Computed values

amorphous InGaZnO4 (cooled at 270 K/ps), In atom (bonded to 6 O; 3.21 Å from the defect) at an O vacancy holding two H (charge +2; as one H on metal and a hydroxyl; the missing O was bonded to 1 In, 1 Ga and 2 Zn; nearest metals Ga at 1.8 Å, In at 2.1 Å, Zn at 2.4 Å, Zn at 2.5 Å and In at 3.5 Å)
functional: LAK on r2SCAN geometries
remark: such values missed their lab check, which had only other elements; a learned potential made the glass
quadrupole coupling C_Q of ¹¹⁵In: -195 MHz